| formula | symmetry | theory | computed energy band gap [eV] |
|---|---|---|---|
| AsPTe3 | P1 | HSE06+D3 | 0.17 |
| MoTeSe | P3m1 | HSE06 | 0.27 |
| CsAg3S2 | C2/m | HSE06 | 1.32 |
| Fe2OCl4 | P-1 | r2SCAN | 1.79 |